First-principles data

TiO<sub>2</sub> (anatase, 8 f.u.) with Dy on 1 of the Ti sites and F on 1 of the O sites, lowest-energy configuration found, zero stress, space group Cm, ideal anatase axes with a ≤ b | r²SCAN+rVV10 (remark: this method missed its lab check; the anatase cell is probably only metastable; the cell is polar, so this may be a frozen ferroelectric's response) | soft-mode share of the ionic permittivity along c 0.20